First-principles data

- La2YTi (Pmmm): MS0 density of states within about 0.2 eV of the Fermi level 1.294 states/eV per atom, mean Fermi velocity 3.042 10⁵ m/s